SrCaCd2P3 (Cm) was studied in HSE06, where its density ρ equals 4.495 g/cm3, its avg. NN distance rNN equals 2.665 Å, its lattice parameter along the a axis equals 15.97 Å, its b equals 4.304 Å, its length of lattice vector c equals 11.91 Å and its lattice parameter β (conventional cell) equals 126.5 degrees. Within r2SCAN, orthorhombic BiSn2InCu4 (Pmm2, orthorhombic) is found to have a density ρ of 8.813 g/cm3, an avg. NN distance rNN of 2.609 Å, a lattice parameter along the a axis of 4.198 Å, a b of 5.053 Å, a length of lattice vector c of 7.243 Å and an average bond length from Sn to its 6 closest atoms of 2.692 Å.